{"compound": "CuZnSe2", "space_group": "R3m", "system": "(0001)-plane biaxial strain: -2%", "method": "PET-OMat-S (machine-learned potential)", "strain-induced change in total energy [meV/atom]": 4.753, "average in-plane stress (tensile positive) [GPa]": -1.690}
{"compound": "RuW2NbO8", "space_group": "Cmmm", "system": "+3% uniaxial strain along [001]", "method": "PBEsol", "strain-induced change in total energy [meV/atom]": 7.695, "uniaxial stress (tension positive) [GPa]": 7.326}